Calculated properties

PBEsol on HSE06 geometries gives a nearest-neighbor Y_Hf–Ta_Hf pair in HfO2 (Pca21, #29) (charge -1, spin 1/2, about C1 symmetry, nucleus: Hf with 7 O at 2.04 to 2.24 Å, 3.47 Å from the atom with the most spin) (remark: hardly checked against measurements for such a metal; the electron may be partly the host's own; the isotropic part lacks core polarization) a Hf-177 isotropic HFCC of 9.30 MHz and a ¹⁷⁷Hf dipolar HFC A_dip (A∥ = A_iso + 2A_dip) of -0.30 MHz.
r²SCAN on HSE06 geometries gives Al on Zr's site next to interstitial H in HfZrO4 (Pc) (polar orthorhombic phase, Hf and Zr in alternate (001) planes, charge -1, spin 1/2, about C1 symmetry, nucleus: Hf with 7 O at 2.06 to 2.24 Å, 3.45 Å from the atom with the most spin) (remark: hardly checked against measurements for such a metal; this charge is never the stable one; the isotropic part lacks core polarization) a Hf-177 isotropic HFCC of 26.9 MHz and a ¹⁷⁷Hf dipolar HFC A_dip (A∥ = A_iso + 2A_dip) of -0.75 MHz.
r²SCAN on HSE06 geometries gives a nearest-neighbor Hf_Si–Al_Si pair in low quartz (SiO2) (charge 0, spin 1/2, about C1 symmetry, nucleus: Hf with 4 O at 1.90 to 2.01 Å, part of the defect, 2.01 Å from the atom with the most spin) (remark: HSE06, which gave the structure, may spread the hole too far; the isotropic part lacks core polarization) a Hf-177 isotropic HFCC of -19.9 MHz and a ¹⁷⁷Hf dipolar HFC A_dip (A∥ = A_iso + 2A_dip) of 5.25 MHz.